formula & space group & method & result \\
\hline
monoclinic CaReN$_{3}$ & Cc, No. 9 & r²SCAN & magnetic moment per atom 0.00 μ_B/atom \\
SrAcMnFeO6 & F-43m & r2SCAN+U & theoretical density 7.30 g/cm^3 \\